Computed values

According to transition-state theory on optB88-vdW//r²SCAN+rVV10, dimethylbis(methylcyclopentadienyl)hafnium adsorbed on a full inhibitor layer of acetic acid (bound by AcOH + OH* → C2H3O2* + H2O; 3.4 per nm²) on a-SiO2 with an OH site density of 4.1 sites/nm² (simulation cell cross-section 1.45 nm²) (remark: not checked against measurements; one patch of a glass that a learned potential made; the slab has a lower form; with estimated vibrations) has a Arrhenius activation energy of molecular desorption (250 °C) of 1.02 eV, a log10 of the rate constant of molecular desorption in s⁻¹ (150 °C) of 6.2, a log10 of the rate constant of molecular desorption in s⁻¹ (250 °C) of 8.5 and a log10 of the rate constant of molecular desorption in s⁻¹ (350 °C) of 10.1.